Simulation summary

Crystal  System  Functional  Remark  Harmonic vibrational wavenumber ν̃ [cm-1]
α-cristobalite SiO2(101) with 4.9 single silanols per nm²  band of the wag of CH2 bonded to C and Mo (mixed with the rock of CH3 bonded to C; one mode per cell) at the reacting site after the step O-MoCl4* + BEt3 → O-MoEtCl3* + BEt2Cl (earlier: MoCl5 binds at O-H and loses Cl as HCl), 1.6 nm² cell  rev-vdW-DF2  such values missed their lab check in r2SCAN+rVV10; the product may have lower forms  1117